interstitially dissolved oxygen at the asymmetric 70° boundary between (10 -6 -4 1) and (8 -6 -2 -9) facing planes in hcp ruthenium, number 1 of 137 candidate sites, most stable first, ranked by a machine-learned force field, solute areal density 0.99 nm⁻² | PBEsol (remark: not checked against measurements) | energy of segregation from the most favorable bulk Ru site (negative for exothermic segregation): -2.66 eV